Simulation summary

Zr2B in C2/m, monoclinic | HISS | volume per atom 16.9 Å^3/atom
Sc4P3Se in Pm-3m, cubic | DFT (r2SCAN) | volume per atom 19.1 Å^3/atom